formula & symmetry & case & method & remark & result \\
\hline
Si(OH)-Si + OH⁻ reaction in water (Si–Si cleavage, (111)-like corner of the H-capped Si10 cage) & - & explicit solvation by 3 extra waters, 1 molar etchant, direct channel, not via an adduct & PBE0-D3(BJ)/SMD//B3LYP-D4 & this method missed its lab check; a lower path may exist & Gibbs free energy of activation ΔG‡ at 25 °C for the greatest climb from the reactants or any previously reached minimum 88.2 kJ/mol; log10 k (Eyring, per bond, k in s⁻¹, 25 °C, 1 M etchant) -2.7 \\
H2 adsorbed on Si-terminated NiSi2(111) & - & - & optB88-vdW//rev-vdW-DF2 & the same calculation in rev-vdW-DF2 missed its lab check & ΔE$_{ads}$ (negative for stable adsorption) -0.06 eV \\
clean Si(001)-2×1 & - & band of the Si-H stretch of SiH bonded to three Si (one mode per cell) at the reacting site after the step SnH4(g) → SnH3* + H* (at the two atoms of one dimer (bare Si and bare Si)), 2.4 nm² cell & PBEsol & not checked against measurements; the product may have lower forms & integrated IR absorption intensity per cell, polarised along the surface normal 7.2 km/mol \\
monoclinic hafnia & - & pair made of a F substitutional on O and a F interstitial, charge -1, spin 1/2, on the O site with 3 Hf at a mean 2.08 Å, about C1 symmetry, nucleus: O with 4 Hf at 2.13 to 2.23 Å, 2.23 Å from the atom with the most spin & PBEsol on HSE06 geometries & - & ¹⁷O isotropic hyperfine coupling constant -2.66 MHz; b(¹⁷O) in A∥ = a + 2b -3.81 MHz; ¹⁷O quadrupolar coupling constant C$_Q$ -0.93 MHz; spin-up minus spin-down electron count in the atom's Voronoi cell 0.049 electrons \\
4H-SiC & P63mc & Mn on Si's site, 4H polytype, charge 0, spin 3/2, on the hexagonal site of Si, about C3v symmetry, nucleus: C with 3 Si at 1.87 to 1.89 Å and 1 Mn at 1.97 Å, 1.97 Å from the atom with the most spin, mean of 3 alike & DD-PBE0 on HSE06 geometries & may be spin-contaminated & isotropic HFCC for ¹³C -16.7 MHz; dipolar ¹³C hyperfine coupling constant T (A∥ = a$_{iso}$ + 2T) -3.25 MHz; spin-up minus spin-down electron count in the atom's Voronoi cell -0.113 electrons \\
cation-deficient wurtzite Zn$_{0.67}$Mg$_{0.33}$O with 4.17% of cation sites vacant to compensate In on 8.33% of cation sites & - & zero external stress, random alloy modelled by one Zn$_{26}$Mg$_{16}$In$_4$O$_{48}$ SQS, no domain walls & PBEsol & the same calculation in r2SCAN+rVV10 missed its lab check & d33 56.1 pm/V; d31 -19.1 pm/V; d15 -8.5 pm/V; thin-film piezoelectric coefficient d33,f along c, substrate-clamped 22.52 pm/V \\
amorphous SiO2 with 4.1 OH per nm² & - & band of the N-C stretch of CH3 bonded to N (mixed with the skeletal bend at Hf bonded to three N and O; N-C stretch of CH2 bonded to C and N; the higher in wavenumber of 2 such; 2 modes per cell) at the reacting site before the step O-H* + O-Hf(NEtMe)3* → (O)2Hf(NEtMe)2* + HNEtMe (earlier: Hf(NEtMe)4 binds at O-H and loses NEtMe as HNEtMe), 1.5 nm² cell & rev-vdW-DF2 & such values missed their lab check in r2SCAN+rVV10; one small patch, and a learned potential made the glass & intensity-weighted ⟨ν̃_harm⟩ 1102 cm^-1 \\
interstitial hydrogen near the interface between amorphous HfO$_2$ and monolayer MoS$_2$ & - & inside the amorphous HfO$_2$ film, 4.3 Å off interface 1, +1 state bonded to 1 hafnium and 1 oxygen, -1 state bonded to 2 hafnium & TASK & one site in one model; one charge is only metastable; its depth differs with its charge; the same calculation in HSE06 missed its lab check & (+1/-1) charge transition level above the VBM of monolayer MoS$_2$ 2.63 eV \\
bare (0001) face of ruthenium & - & reaction Ru(EtCp)(NC4H4) → C11H12NRu* + H* (by C-H scission; Ru(EtCp)(NC4H4) = (ethylcyclopentadienyl)(pyrrolyl)ruthenium) at a full inhibitor layer of acetic acid (bound by AcOH → C2H3O2* + ½ H2; 7.6 per nm²), surface cell area 1.57 nm², p = 10 Pa & transition-state theory on r2SCAN+rVV10 & not checked against measurements; an inhibitor lifts off the surface, over an unknown barrier; from a constrained structure, not a true saddle; includes a rearrangement of the surface; the inhibitors move aside, over an unknown barrier; with estimated vibrations & Arrhenius activation energy of the surface reaction starting from the adsorbed state at 250 °C 6.18 eV; log10 of the prefactor of the reaction from the adsorbed state in s⁻¹ at 250 °C 12.6; common logarithm of the forward reaction rate coefficient (per second, from the adsorbed state) at 250 °C -46.9; log10 of the fraction of impinging molecules that react at 250 °C -60.7 \\
YAG (Y3Al5O12) & Ia-3d & Ru on Al's site, on the 16a site with 6 O neighbours at a mean 1.92 Å & r2SCAN & the spin is unsure & μ_Ru in the PAW sphere at defect charge state q = 0 0.86 μ_B \\
wurtzite GaN & P63mc & Sr on Ga's site, net spin 2 μB at charge +1 and 1 μB at charge 0 & DD-r2SCAN & such values missed their lab check & Franck–Condon relaxation energy in charge state +1 after a vertical transition from charge state 0 0.59 eV; Huang–Rhys S of the final charge state +1 after a vertical transition at the geometry of charge state 0 18; effective phonon frequency ħΩ for charge state +1 in the +1/0 configuration coordinate diagram 28 meV; Franck–Condon relaxation energy in charge state 0 after a vertical transition from charge state +1 0.66 eV; Huang–Rhys S of the final charge state 0 after a vertical transition at the geometry of charge state +1 19; effective phonon frequency ħΩ for charge state 0 in the +1/0 configuration coordinate diagram 30 meV \\
amorphous 1:3:2 indium-gallium-zinc oxide & - & Ga atom (bonded to 5 O; 1.99 Å from the defect) at an O vacancy holding one H (charge -1; as H on metal; the missing O was bonded to 1 Ga and 3 Zn; nearest metals Ga at 1.6 Å, Zn at 1.6 Å, Ga at 2.0 Å, Ga at 3.2 Å and Ga at 3.3 Å) & r2SCAN & such values missed their lab check; a learned potential made the glass; it may ionize in a larger cell; metals trap two of the electrons, and in HSE06 such forms are almost never as stable as charge +1 & gallium-71 quadrupolar coupling C_Q -15.5 MHz; asymmetry parameter η of the electric field gradient tensor 0.84 \\